PBE0-D3(BJ) on r2SCAN+rVV10 geometries predicts that the reaction Si-O + NH3 → Si-NH2 + H-O of one molecule with one Si-O bond in amorphous SiO2 (low density) (minimum over the sampled bonds of this type) (remark: the same calculation in r2SCAN+rVV10 missed its lab check on reaction energies; the glass is a bond-switching model) has a reaction energy (from the free gas and the empty glass, negative if favourable) of -0.17 eV.

rev-vdW-DF2//r2SCAN+rVV10 predicts that the reaction GaCl2* + H* → GaCl* + HCl(g) (elimination from an adsorbed fragment; the group's Cl leaves with the other site's H) at two bonded surface atoms (Al-H and N-GaCl2) on otherwise uncovered AlN(10-10) (lateral cell size 1.23 nm²) (remark: not checked against measurements; the surface rearranged as it relaxed) has a reaction energy (to the separated products) of 0.89 eV.